Calculated properties

formula & space group & case & method & result \\
\hline
TaNbP2 (tantalum niobium phosphide) & Imm2 & neutral Nb antisite on the Ta site, 36-atom simulation cell, -2% equibiaxial strain parallel to (001), a {001} plane of the underlying tetragonal lattice & MS2 & computed HOMO-LUMO gap 0.035 eV \\
MgZnSn2O6 (magnesium zinc tin oxide) & R3 & Bi-on-Sn substitution (site 2 of 2), 1 in every 8 substituted & DFT-HSE06 & computed HOMO-LUMO gap 0.850 eV; total spin moment per cell 1 μB; largest local magnetic moment (spin contribution) 0.175 μB \\